Calculated properties

Formula, Symmetry, Case, Functional, Remark, Surface energy [J/m²]
monoclinic Pa4Tl11LiF32, "Cm, no. 8", (010)-oriented surface, r2SCAN, -, 0.33
tetragonal HgAg2SiO4, "I-4, no. 82", (121)-oriented surface, r2SCAN, -, 0.57
tetragonal Zr2O3 (dizirconium trioxide), "P-4m2, no. 115", (100)-oriented surface, PBEsol, -, 1.80
monoclinic LuBa2BO2N2, "C2/m, no. 12", (100)-oriented surface, r2SCAN, -, 0.95
orthorhombic AlBiSr2S5, "Pnma, no. 62", (210)-oriented surface, r²SCAN+rVV10, -, 0.49
monoclinic MoHfO5, "C2/c, no. 15", (110)-oriented surface, r2SCAN, -, 0.55
monoclinic Ti3BO, "P2_1/c, no. 14", (011)-oriented surface, r2SCAN, -, 2.49
orthorhombic CoLaGe2, "Cmcm, no. 63", (131)-oriented surface, r2SCAN, -, 1.08
monoclinic In3Au2AgO6, "C2/m, no. 12", (13-1)-oriented surface, r²SCAN+rVV10, -, 0.97
monoclinic Os2Te3Se, "P2_1, no. 4", (102)-oriented surface, r²SCAN+rVV10, -, 1.31
monoclinic AuHf2P3O12, "C2, no. 5", (100)-oriented surface, r2SCAN, -, 0.72
cubic Ga4ZnPt4Si3, "P-43m, no. 215", (111)-oriented surface, r2SCAN, -, 1.00
FeSb8(BF4)7F36, Cm, (010) surface, r²SCAN+rVV10, perhaps lowered by a distortion, 0.16
rhombohedral WTeO6, "R-3, no. 148", (10-11)-oriented surface, r2SCAN, -, 1.02
Sn3Si2O(PO4)6, R-3, (10-17) surface, r2SCAN, may be polar, 1.42
NbMoN3, Cmcm, (001) surface, PBEsol, -, 1.23
TlAgMgCdSe4, Pc, (210) surface, r2SCAN, -, 0.34
hexagonal OsRe3ZrY, "P6_3mc, no. 186", (0001)-oriented surface, r2SCAN, -, 2.56
B2 HfRu, Pm-3m, (110) surface, r2SCAN, -, 2.54
Ni2Zr25Br48, R3m, (10-11) surface, r²SCAN+rVV10, -, 0.57
ScAg3Hg2, P4/mmm, (001) surface, r2SCAN, -, 0.89
tetragonal SnGeSi2, "I-42d, no. 122", (100)-oriented surface, r2SCAN, -, 1.06
Ba2HfTaO6, P63/mmc, (11-20) surface, r2SCAN, -, 1.25
triclinic Cr4LiN5, "P-1, no. 2", (11-1)-oriented surface, r2SCAN, -, 1.44
tetragonal InCuI2, "I-42d, no. 122", (110)-oriented surface, r²SCAN+rVV10, -, 0.18
rhombohedral Ti14Ba3N21, "R3, no. 146", (3-1-27)-oriented surface, r2SCAN, -, 0.96
BeSe, P63/mmc, (11-20) surface, r2SCAN, -, 0.12
monoclinic ZrMgAc2Te6, "P2_1/c, no. 14", (11-2)-oriented surface, r²SCAN+rVV10, -, 0.57
rhombohedral Pt10Co8Mn2B, "R-3m, no. 166", (10-11)-oriented surface, r2SCAN, -, 1.68
orthorhombic TaSn8Ti3O16, "C222, no. 21", (010)-oriented surface, r²SCAN+U, -, 0.28
tetragonal PbSrTe2, "I4_1/amd, no. 141", (100)-oriented surface, r²SCAN+rVV10, -, 0.36
tetragonal SnAl2Zr, "I4/mmm, no. 139", (110)-oriented surface, r2SCAN, -, 1.02